Formula	System	Method	Remark	Formation energy from the bulk rutile polymorph (P42/mnm) [meV per cation]
free-standing rutile (P42/mnm) TiO₂(101) slab with 7 cation layers	nothing adsorbed on either face	PBEsol on r2SCAN+rVV10 geometries	not checked against measurements; these methods wrongly put other TiO2 phases below rutile	256.9